| crystal | space group | system | functional | remark | result |
|---|---|---|---|---|---|
| RbSbF3Br(010) surface | P-1, no. 2 | film 20.4 angstroms in thickness | r2SCAN+D4 | - | ionization potential 6.20 eV |
| WCo2Al(110) surface | P4/mmm, no. 123 | film 9.6 angstroms in thickness | SOGGA | doubtful: it includes the strain energy of another functional's geometry | γ_surf 3.20 J m⁻² |